Simulation summary

Within PET-OMat-S (machine-learned potential), monoclinic Pb$_{4}$HgS$_{4}$Se in Cm, No. 8 is found to have a K$_{0}$ of 23 GPa.